At the PBEsol on HSE06 geometries level, a tungsten atom occupying a hafnium lattice site neighboring a lanthanum atom occupying a hafnium lattice site in monoclinic hafnium(IV) oxide in P2₁/c (charge -1, spin 1, about C1 symmetry, nucleus: W with 7 O at 1.97 to 2.21 Å, part of the defect and with the most spin) (remark: transition-metal guests' couplings missed their lab check; much of the isotropic part may be the PAW potential's error; the PAW potential made test molecules' isotropic parts too large; the orbital term is left out, and may be large; the isotropic part lacks core polarization) shows an isotropic ¹⁸³W hyperfine coupling a of -109 MHz. At the PBEsol on HSE06 geometries level, a tungsten atom occupying an aluminum lattice site in aluminium nitride (charge +2, spin 1/2, about Cs symmetry, nucleus: W with 4 N at 1.90 to 1.96 Å, part of the defect and with the most spin) (remark: transition-metal guests' couplings missed their lab check; much of the isotropic part may be the PAW potential's error; the PAW potential made test molecules' isotropic parts too large; the orbital term is left out, and may be large; the isotropic part lacks core polarization) shows an isotropic ¹⁸³W hyperfine coupling a of -86.9 MHz.